DFT results

Crystal, Symmetry, System, Theory, Remark, Result
GeILa, P3̄m1, "two-dimensional crystal, 2L", r2SCAN+D3(BJ)-ATM+SOC, doubtful, vacuum work function 4.14 eV
ordered Cs₀.₅K₁.₅CuP, Pm, "neutral Cs vacancy defect, 32-atom host supercell, chemical potentials taken from the elemental phases", MACE-MPA-0 (machine-learned potential), -, formation energy E_f 0.01 eV
CdNa₂S₂Se₂Si, C2, -, HSEsol, -, effective mass of electrons 0.24 m₀
CaCu₂Mg₅, Immm, "(100) surface plane, film 10.2 angstroms in thickness", r2SCAN+rVV10, -, surface energy σ 0.95 J m⁻²